{"formula": "TaSe2", "sg": "C2/m", "xc": "r2SCAN+D3(BJ)", "formation enthalpy [eV/atom]": -0.92}
{"formula": "BaSr3O8", "sg": "Immm", "xc": "RPA@r2SCAN", "formation enthalpy [eV/atom]": -2.13}
{"formula": "TiCo₄Ni₄", "sg": "I4/mmm", "xc": "GGA-PBEsol", "formation enthalpy [eV/atom]": -0.13}
{"formula": "ZrNi₂Si", "sg": "P6₃/mmc", "xc": "HSE06 hybrid DFT", "remark": "doubtful: it includes the strain energy of another functional's geometry", "formation enthalpy [eV/atom]": -0.78}
{"formula": "CsScGeBr6", "sg": "P312", "xc": "SG4", "remark": "doubtful: it includes the strain energy of another functional's geometry", "formation enthalpy [eV/atom]": -1.44}
{"formula": "Ca2ScAgTe4", "sg": "P2/m", "xc": "HSE06 hybrid DFT", "formation enthalpy [eV/atom]": -1.33}
{"formula": "NiAuSn4", "sg": "P21/c", "xc": "SevenNet-l3i5 (machine-learned potential)", "formation enthalpy [eV/atom]": -0.15}
{"formula": "HfZr₂TiS₂O₆", "sg": "C2", "xc": "GGA-PBEsol", "formation enthalpy [eV/atom]": -2.70}
{"formula": "Nb₃V₅Pd", "sg": "Imm2", "xc": "MACE-MPA-0 (machine-learned potential)", "formation enthalpy [eV/atom]": -0.04}
{"formula": "Hf3Zr3FeSe2", "sg": "P31m", "xc": "HSE06 hybrid DFT", "remark": "doubtful: it includes the strain energy of another functional's geometry", "formation enthalpy [eV/atom]": -0.54}
{"formula": "Th₃ZrN₄I₄", "sg": "I4mm", "xc": "SevenNet-l3i5+D3(BJ) (machine-learned potential)", "formation enthalpy [eV/atom]": -1.90}
{"formula": "ordered Ta₀.₂₅Nb₀.₇₅Zn", "sg": "I4mm", "xc": "r2SCAN meta-GGA", "formation enthalpy [eV/atom]": 0.13}